Computed values

According to r2SCAN+rVV10, a free-standing (110) film of 6 cation layers cut from tetragonal (P42/nmc) HfO2 (indexed on a 3.6 × 3.6 × 5.2 Å cell, with 2 HCl taken up on each face per 26 Å² cell) (remark: not checked against measurements; it may have no barrier to the lower form; only metastable) has a mean Bader charge of the cations in cation layer 1, counted inward from the surface and averaged over the two faces of 2.62 e, a mean Bader charge of the cations in cation layer 2, counted inward from the surface and averaged over the two faces of 2.68 e and a mean Bader charge of the cations in cation layer 3, counted inward from the surface and averaged over the two faces of 2.67 e.
According to r2SCAN+rVV10, a vacuum-separated Hf₀.₅Zr₀.₅O₂ (010) slab containing 6 cation layers and constructed from the monoclinic structure (space group P21/c) (Hf and Zr in alternate planes, 1×2 cell, bare) (remark: not checked against measurements) has a mean Bader charge of the cations in cation layer 1, counted inward from the surface and averaged over the two faces of 2.62 e, a mean Bader charge of the cations in cation layer 2, counted inward from the surface and averaged over the two faces of 2.65 e and a mean Bader charge of the cations in cation layer 3, counted inward from the surface and averaged over the two faces of 2.66 e.